Crystal  Case  Theory  Remark  C_Q (e²qQ/h) of ¹⁷O [MHz]
amorphous InGaZnO4 (cooled at 3 K/ps)  O atom (bonded to 1 Ga and 3 Zn at 1.89 to 2.06 Å), defect-free, quenched sample 1  LAK on r²SCAN geometries  such values missed their lab check; a learned potential made the glass; the sign means little, as η is near 1  -2.16